formula; symmetry; system; method; remark; result; experiment
samarium-doped Hf0.5Zr0.5O2, antipolar orthorhombic phase (Pbca), 6.25% of cation sites doped, 1.56% of oxygen sites vacant as compensation; -; σ = 0, single SQS configuration, Hf15Zr15Sm2O63; DFT (PBEsol); "not checked against measurements; 4f levels left out"; calculated bandgap energy (counting any defect levels) 3.51 eV; -
non-centrosymmetric orthorhombic HfO2 (Pca2_1) with a cation-site Y fraction of 12.5%, a compensating O-site vacancy fraction of 3.12% and the dopants filling neighbouring cation sheets one at a time perpendicular to the a direction; -; fully relaxed Hf28Y4O62 supercell; DFT-LDA; not checked against measurements; calculated bandgap energy (counting any defect levels) 3.89 eV; -
TiO2 anatase; -; epitaxial (112) film, +0.5% in-plane biaxial strain, C2/c symmetry; HSE06 on r2SCAN+rVV10 geometries; not checked against measurements; calculated bandgap energy 3.68 eV; -
aluminum-doped HfO2, antipolar orthorhombic phase (Pbca), 6.25% of cation sites doped, 1.56% of oxygen sites vacant as compensation; -; in-plane cell vectors of the polar phase's (001) plane scaled by 0% biaxial strain, own orientation of lowest energy, one special quasi-random Hf30Al2O63 cell; HSE06 on r2SCAN+rVV10 geometries; not checked against measurements; calculated bandgap energy (counting any defect levels) 5.35 eV; -
ZrO2 in the tetragonal P42/nmc phase with 6.25% lanthanum and 3.12% molybdenum substitution on the cation sublattice; -; σ = 0, single SQS configuration, Zr29La2MoO64; r2SCAN+rVV10; not checked against measurements; calculated bandgap energy (counting any defect levels) 2.79 eV; -
rs-MgO (16-f.u. supercell, 3 Mg replaced with Be); -; SQS, no configurational averaging, zero stress, space group: P1; HSE06 on r2SCAN+rVV10 geometries; not checked against measurements; calculated bandgap energy 6.24 eV; -
graphite (carbon); P6_3/mmc; -; RPBE//rev-vdW-DF2; on a k-mesh that can miss the band edges; calculated bandgap energy 0.42 eV; band gap 0.0 eV (graphite, 0 K)
Pca2₁ Hf0.25Zr0.75O2 with 3.12% Ce on the cation sites; -; unstressed, one Zr24Hf7CeO64 SQS, +P to −P along the lowest unconstrained path located, 32 f.u. switched; HSE06 on r2SCAN+rVV10 geometries; -; calculated bandgap energy (at the transition state) 4.13 eV; -